cubic intermetallic LiPtAl2 (Fm-3m), (110) facet
functional: DFT-r2SCAN
workfunction: 3.7 eV

hexagonal intermetallic Sc2Fe3Al (P63/mmc), (10-12) facet
functional: DFT-r2SCAN
workfunction: 3.4 eV

tetragonal intermetallic CoPd7 (I4/mmm), (112) facet
functional: DFT-r2SCAN
workfunction: 4.8 eV

trigonal intermetallic MnFe4Ga (P-3m1), (10-12) facet
functional: DFT-r2SCAN
workfunction: 4.0 eV

tetragonal intermetallic TcNi (P4/mmm), (201) facet
functional: DFT-r2SCAN
workfunction: 4.8 eV

tetragonal barium palladium antimonide (BaPd2Sb2) (P4/nmm), (112) facet
functional: DFT-r2SCAN
workfunction: 3.7 eV

cubic V6GeP (Pm-3), (201) facet
functional: DFT-r2SCAN
workfunction: 4.4 eV

tetragonal intermetallic YPd15Sn4 (P4/mmm), (113) facet
functional: DFT-r2SCAN
workfunction: 4.5 eV

CaNi4As3 (P4/mmm), (102) surface, no spin
functional: DFT-r2SCAN
workfunction: 4.2 eV

trigonal GeSiTe3 (P-31m), (10-13) facet
functional: r²SCAN+rVV10
workfunction: 4.9 eV

tetragonal intermetallic Zr2Co2In (P4/mbm), (110) facet
functional: DFT-r2SCAN
workfunction: 4.0 eV

tetragonal PdO (P42/mmc), (100) surface
functional: DFT-r2SCAN
workfunction: 5.6 eV

orthorhombic intermetallic Sc3Ag4Al4 (Immm), (101) facet
functional: DFT-r2SCAN
workfunction: 3.2 eV

CrB-type vanadium monoboride, (130) facet
functional: DFT-r2SCAN
workfunction: 4.7 eV

tetragonal intermetallic Fe2Be (I4/mcm), (301) facet
functional: DFT-r2SCAN
workfunction: 4.1 eV

CrB-type NbB (Cmcm), (111) surface
functional: DFT-r2SCAN
workfunction: 4.2 eV
experimental value: NbB (Cmcm): work function 3.61 eV (298 K)